Hf1 Se3 Sn1 (Pnma) / r²SCAN+rVV10 shifted to the HSE06 gap / calculated onset above band gap 0.53 eV / onset of direct absorption at 10 per μm 2.30 eV / direct absorption at 589 nm 2.0 per μm / efficiency of an ideal solar cell 0.5 μm thick by direct absorption 21.3 %